First-principles data

At the HSE06 hybrid DFT level, a Si dangling bond (backed by three Si) with added CH3 near the interface of SiO2 on Si0.75Ge0.25(001) strained to Si (0.8 Å deep in Si0.75Ge0.25, measured from interface 2) (remark: one site in one model; shallow levels aren't counted; a lower structure may be missing; its depth differs with its charge) shows a charge state with the lowest formation energy at every Fermi level in the Si0.75Ge0.25 gap of 0.00 e.